Q: What does vdW-DF3-opt2 give for CuScCl4 [I-4] (remark: doubtful)?
A: The directional harmonic mean hole mass ⟨1/mh*⟩⁻¹ is 4.933 m₀.

Task: estimate the DFT-PBEsol result for ZnAgRbS2 [No. 15].
Answer: directional harmonic mean hole mass ⟨1/mh*⟩⁻¹ 0.371 m₀, GH 12.82 GPa, VRH-averaged elastic modulus E 35.18 GPa, ν (Hill average) 0.372 and longitudinal sound velocity vl (polycrystalline) 3.682 km/s

Q: What does DFT-r2SCAN give for IrPTe [No. 198]?
A: The directional harmonic mean hole mass ⟨1/mh*⟩⁻¹ is 0.349 m₀.

Q: What does r2SCAN+rVV10 give for RuCaO4 [No. 88]?
A: The directional harmonic mean hole mass ⟨1/mh*⟩⁻¹ is 4.448 m₀ and the maximum spin magnetic moment on a single atom is 0.904 μ_B.

Task: estimate the mBJ result for PbLiCl3 [No. 6].
Answer: directional harmonic mean hole mass ⟨1/mh*⟩⁻¹ 3.617 m₀

Task: estimate the r2SCAN+D4 result for La2S2BrI [Pmm2].
Answer: directional harmonic mean hole mass ⟨1/mh*⟩⁻¹ 0.837 m₀

Task: estimate the DFT-PBEsol result for HfAg2Cs2S4 [No. 21].
Answer: directional harmonic mean hole mass ⟨1/mh*⟩⁻¹ 0.883 m₀, GH 15.34 GPa, VRH-averaged elastic modulus E 38.68 GPa, frequency of the highest optical mode at Γ in the computed cell 363.7 cm^-1, ν (Hill average) 0.261 and longitudinal sound velocity vl (polycrystalline) 3.013 km/s

Q: What does r2SCAN+rVV10 give for Bi2Sr2Ba2O [No. 139]?
A: The directional harmonic mean hole mass ⟨1/mh*⟩⁻¹ is 0.258 m₀.

Task: estimate the DFT-PBEsol result for Zn3CaSeTe3 [No. 160].
Answer: directional harmonic mean hole mass ⟨1/mh*⟩⁻¹ 0.342 m₀

Q: What does HSE06+D3(BJ) give for ordered HfSe2I0.5Br1.5 [No. 1]?
A: The directional harmonic mean hole mass ⟨1/mh*⟩⁻¹ is 1.308 m₀ and the mixing energy relative to HfSe2I2 and HfSe2Br2 in the C2/m structure is 6.704 meV/atom.

Q: What does DFT-PBEsol give for Li2KF3 [No. 139] (remark: doubtful)?
A: The directional harmonic mean hole mass ⟨1/mh*⟩⁻¹ is 2.060 m₀.

Q: What does DFT-r2SCAN give for LaSr2NaSe4 [No. 10]?
A: The directional harmonic mean hole mass ⟨1/mh*⟩⁻¹ is 0.714 m₀.

Task: estimate the PBEsol+U result for SrSnF6 [R-3m] (remark: doubtful).
Answer: directional harmonic mean hole mass ⟨1/mh*⟩⁻¹ 2.722 m₀

Q: What does rev-vdW-DF2 give for HgSiPH [No. 156]?
A: The directional harmonic mean hole mass ⟨1/mh*⟩⁻¹ is 0.576 m₀, the GH is 12.86 GPa, the VRH-averaged elastic modulus E is 32.48 GPa, the C11 is 91.64 GPa and the C12 is 18.23 GPa.

Task: estimate the LDA (VWN) result for YFI2 [No. 194].
Answer: directional harmonic mean hole mass ⟨1/mh*⟩⁻¹ 0.623 m₀

Q: What does rVV10 give for ZnGe3O4 [Pmm2]?
A: The directional harmonic mean hole mass ⟨1/mh*⟩⁻¹ is 0.831 m₀.